At the HSE06 + spin-orbit coupling level, electrons as charge carriers in NaNb3O8 (Ibam, #72) shows a Seebeck coefficient S at T = 900 K and doping concentration 1e+18 cm⁻³ of -717 μV/K, a Seebeck coefficient S at T = 900 K and doping concentration 1e+19 cm⁻³ of -519 μV/K, a Seebeck coefficient S at T = 900 K and doping concentration 1e+20 cm⁻³ of -321 μV/K and a Seebeck coefficient S at T = 900 K and doping concentration 1e+21 cm⁻³ of -131 μV/K.